Calculated properties

r2SCAN+rVV10 on r2SCAN geometries predicts that (111) cleavage with Ag replacing Cu atoms at the fracture plane in cubic Cu (copper) (Fm$\bar{3}$m, no. 225) (2.01 Ag atoms/nm² (1 per 9 primitive surface cells), charge-neutral supercell, cleaved between atomic layers 2.06 Å apart) (remark: the same calculation in r2SCAN missed its lab check) has a segregation energy per Ag atom from the bulk to the relaxed fracture surface (negative for an embrittler) of -0.56 eV and a change in relaxed work of separation ΔW$_{sep}$/W$_{sep}$,0 relative to the pure crystal of -4.9 %.